Simulation summary

[DFT (PBE)] ordered GeS0.5Se1.5, ultrathin sheet: density of states N(E) averaged over approximately EF ± 0.4 eV = 0.234 states/eV per atom